Simulation summary

Formula  Symmetry  Case  Theory  Remark  Result
(-111)-oriented monoclinic HfO2 after surface hydroxylation (2.3 × 10¹⁴ terminal and 2.3 × 10¹⁴ bridging OH groups/cm²)  -  Cl atom (in Cl5W; bonded to W, and to Hf of the surface) of reacted WCl6 (split into Cl5W (on Hf and O) and Cl (on Hf)), θ = 0.76 nm⁻²  HSE06 ΔSCF on r2SCAN+rVV10 geometries  not checked against measurements; other products may be lower  ΔBE(Cl 2p3/2) vs. Cl bonded to W in WCl6(g) -1.63 eV
hydroxylated wurtzite ZnO(0001), with 5.6 bridging OH per nm²  -  reaction OH* + HCOOH → O2CH* + H2O (surface group's replacement), 1.08 nm² cell  r2SCAN+rVV10  not checked against measurements; no saddle was found; the polar slab has an unscreened field; the product isn't quite the equation's  forward barrier from the beginning of the reaction path 0.00 eV; overall energy barrier including desorption (largest rise from any state to a later one) 1.17 eV
Si–O bond cleavage in SiF3-OSi(OH)3 (a cluster model of SiO2) by HF in aqueous solution  -  A-type (associative) path, +1 explicit H2O, 1 M etchant  DLPNO-CCSD(T)/CBS//B3LYP-D4 plus ωB97M-V/SMD solvation  this method missed its lab check; a structure keeps a stray imaginary mode  Gibbs free energy change from the separated reactants to the second intermediate, an adduct, at 25 °C 31.3 kJ mol⁻¹
aqueous cleavage of the Ti-N bond of Ti(NH2)3-NHTi(NH2)3 (a cluster model of a nitrogen-rich nitride of Ti) by HF2⁻  -  3 additional explicit water molecules, 1 M etchant, pathway in which the metal first binds the incoming group  ωB97M-V/SMD//B3LYP-D4  this method missed its lab check; no saddle was found, so a constrained structure stands in for it; includes the metal's uptake of water; the metal may hold too few waters; forms with a further bridge, which can be much lower, were left out  electronic energy change from the isolated reactants to transition state 2 (Ti-N bond dissociation) -447.5 kJ mol⁻¹
reaction TiO(CH3CH(CH3)O)3* → Ti(CH3CH(CH3)O)3* + O* on N/Ti-terminated TiN(100)  -  -  harmonic transition-state theory on RPBE//rev-vdW-DF2  -  200 °C forward rate constant, log10(k/s⁻¹) -8.0; 300 °C forward rate constant, log10(k/s⁻¹) -4.1; 400 °C forward rate constant, log10(k/s⁻¹) -1.4
amorphous InGaZnO4 capped with amorphous SiO2  -  O atom (bonded to 2 In at 2.07 to 2.11 Å and 1 W at 2.22 Å; bonded to the added W; 6.0 Å into the amorphous InGaZnO4 from the other interface) at W on Ga's site with added H (charge +4; 6.8 Å into the amorphous InGaZnO4 from the interface) in a stack  PBEsol ΔSCF on HSE06 geometries  atoms' shifts narrowly missed their lab check; one small model of the interface; includes a wider rearrangement of the stack; an unsure alignment  EB(O 1s, with defect) − EB(O 1s, same atom without defect) 1.03 eV; O 1s core-level shift in the initial-state approximation, with respect to the same atom in the absence of the defect 1.03 eV; final-state contribution to the O 1s core-level shift relative to the same atom without the defect 0.00 eV
adsorbate-free Cu(111)  -  O atom (bonded to 3 Cu of the surface; one of 2 alike) of the adsorbed product of the step O2 → O* + O* (O2 dissociates at its O-O bond), θ = 1.14 nm⁻²  PBEsol ΔSCF on r2SCAN+rVV10 geometries  the product may have lower forms  O 1s core-level binding energy (CLBE, Fermi-level reference, aligned to one measured peak) 529.33 eV
threefold-coordinated Si atom bonded to two Si and one O, close to the Al2O3/Si(001) interface  -  0.6 Å into the Si from interface 1, the upper (001) face of Si against Al2O3, total charge 0, reaction: among the atoms of Si-H + HCl, a step that breaks Si-H and O-H and forms Si-Cl, Al-O and H-H  HISS  one path at one site in one model; a more direct path may be much lower; not checked against measurements  energy barrier from the initial state to the transition state 1.37 eV
a shorted capacitor of polar (Pca21) Hf0.5Zr0.5O2 (001) between W(110) electrodes  -  8 cation planes thick, ordered alloy, bcc W strained to fit the film, abrupt single-domain model, polarization counted from cubic fluorite, with Nb in place of the metal of the electrode's first plane at its top interface, polarized away from the top interface  TASK on r2SCAN+rVV10 geometries  not checked against measurements  normal component of the electric field within the film (negative if directed against the polarisation) 5.4 MV/cm
cubic ordered Ga0.25Al0.75P  #215  Ru_Ga, alloy with an ordered atomic arrangement  HSE06  a charge may not be stable  lowest stable net charge -2 e
*Al(CH3)3 decomposition to *Al(CH3)2 + *CH3 over the Al-terminated (110) facet of Al3Ta already covered by 17.9 Ta adatoms per nm²  -  A = 1.4 nm²  RPBE//rev-vdW-DF2  an adsorbed state may be short-lived; it may split as it lands; no saddle, as the path falls straight to the products  proposed-path barrier height above the adsorbed initial state 0.29 eV
the reaction Rh(Me-amd)(CO)2* → Rh(CH3NC(CH3)NCH2)(CO)2* + H* on Rh(111) precovered with 10.2 H per nm²  -  1.57 nm² cell, Me-amd: N,N'-dimethylacetamidinate  optB88-vdW//rev-vdW-DF2  the same calculation in rev-vdW-DF2 missed its lab check on clean surfaces' barriers; a ligand is bound by another atom than usual  activation barrier relative to the adsorbed reactant 0.77 eV
In0.5Ga0.5As(110) (clean surface)  -  surface Ga atom (bonded to 3 As, and to Cl of the adsorbate; 0.7 Å below the adsorbate-free surface's top heavy atom) beside intact adsorbed Cl2, θ = 0.69 nm⁻²  HSE06 ΔSCF on r2SCAN+rVV10 geometries  its lab check passed, but had no case like this; the alloy is an ordered stand-in; its calibration, in a metal, may not carry over; at best metastable, as a reacted form is lower  Ga 2p3/2 binding energy (referenced to the vacuum level of the adsorbate-free surface, calibrated to one measured line) 1122.11 eV
bare Ir(111)  -  ordered monolayer of the phosphonic acid C11H25O3P (R-PO(OH)2 → RPO3H* + ½ H2, R = undecyl), 3.93 molecules per nm², 1 per cell  r2SCAN+rVV10 on rev-vdW-DF2 geometries  not checked against measurements; a thicker slab probably binds a little more strongly  energy of reaction per attached molecule starting from the unfunctionalised substrate and the gas (negative if downhill) -2.35 eV
reaction of the HF2⁻ anion with SiH2(GeH3)–GeH3 (model compound for SiGe) that cleaves the Si–Ge linkage in water  -  microsolvated by 2 extra waters, 1 mol/L etchant, associative route  B3LYP-D4/C-PCM  this method missed its lab check; ωB97M-V's barriers for Ge and SiGe are far above those from measured etch rates  Gibbs energy change at 25 °C on going from the structure at the foot of the ωB97M-V barrier to the one at its top 102.9 kJ mol⁻¹
amorphous Ga-Zn-O with Ga:Zn = 2:1  -  Ga atom (bonded to 4 O at 1.86 to 1.98 Å), quenched structure 4, no defects  HSE06 on r2SCAN geometries  such values missed their lab check; a learned potential made the glass; the sign means little, as η is near 1  C_Q(⁷¹Ga) -20.2 MHz